## 4H-carborundum, H in an interstitial position neighboring vanadium substituting for Si, 4H polytype, charge 0, spin 1, on the quasi-cubic site of Si, about Cs symmetry, nucleus: H with 1 C at 1.11 Å and 1 V at 1.74 Å, part of the defect, 1.74 Å from the atom with the most spin
HSE06 hybrid DFT results
¹H HFC A_xx (principal value of smallest magnitude): -19.9 MHz
intermediate-magnitude principal value of the ¹H hyperfine tensor: -22.3 MHz
strongest principal component of the ¹H hyperfine interaction: 23.8 MHz

## beta-Ga2O3 (space group C2/m), Fe on Ga's site next to interstitial H, charge 0, spin 2, on the Ga site with 6 O at a mean 2.00 Å, about C1 symmetry, nucleus: H with 1 O at 0.99 Å, part of the defect, 3.01 Å from the atom with the most spin
HSE06 hybrid DFT results
¹H HFC A_xx (principal value of smallest magnitude): -1.25 MHz
intermediate-magnitude principal value of the ¹H hyperfine tensor: -1.79 MHz
strongest principal component of the ¹H hyperfine interaction: 7.10 MHz